Simulation summary

## methylated a-SiO₂ (SiOCH model) with 2.8 Si-CH₃ and 1.4 OH per nm², reaction O-H* + EtI → O-C2H5* + HI (EtI = iodoethane), A = 1.45 nm² per cell
r2SCAN+rVV10 results
remark: one patch of a glass that a learned potential made; the slab may have a lower form
Bader charge of the reacting O atom at the transition state: -1.42 e
Bader charge of the reacting H atom at the transition state: 0.60 e
Bader charge of the reacting C atom at the transition state: 0.05 e
Bader charge of the reacting I atom at the transition state: -0.57 e

## amorphous HfO2 with 6.7 OH per nm², reaction [C5H7O2]* + HfCp2Cl2 → Cl* + [C5H7O2]Hf(C5H5)2Cl* (HfCp2Cl2 = dichlorobis(cyclopentadienyl)hafnium) at a full inhibitor layer of acetylacetone (enol) (bound by Hacac + OH* → C5H7O2* + H2O; 3.3 per nm²), less one molecule per cell,, 1.19 nm² cell
r2SCAN+rVV10 results
remark: one patch of a glass that a learned potential made
Bader charge of the reacting O atom at the transition state: -1.23 e
Bader charge of the reacting Cl atom at the transition state: -0.68 e

## a-Al₂O₃ with an OH site density of 7.2 sites/nm², reaction O-[C3H9Si]* + MoO2Cl2 → O-MoO2Cl* + [C3H9Si]Cl at a full inhibitor layer of hexamethyldisilazane (bound by SiMe3(NHSiMe3) + H* → SiC3H9* + SiC3H11N; 2.7 per nm²), less one molecule per cell,, A = 1.11 nm² per cell
r2SCAN+rVV10 results
remark: one patch of a glass that a learned potential made; the slab has a lower form
Bader charge of the reacting O atom at the transition state: -1.38 e
Bader charge of the reacting Si atom at the transition state: 2.91 e
Bader charge of the reacting Mo atom at the transition state: 2.60 e
Bader charge of the reacting Cl atom at the transition state: -0.66 e

## bare Ru(0001), reaction [C6H15O3Si]* + Ru(tmm)(CO)3 → [C6H15O3Si]Ru(tmm)(CO)2* + CO (Ru(tmm)(CO)3 = tricarbonyl(trimethylenemethane)ruthenium) at a full inhibitor layer of trimethoxy(propyl)silane (bound by Si(nPr)(OMe)3 → SiC6H15O3* + ½ H2; 1.9 per nm²), 1.57 nm² cell
r2SCAN+rVV10 results
remark: an unconfirmed saddle
Bader charge of the reacting O atom at the transition state: -1.40 e
Bader charge of the reacting Ru atom at the transition state: 0.82 e
Bader charge of the reacting C atom at the transition state: 1.17 e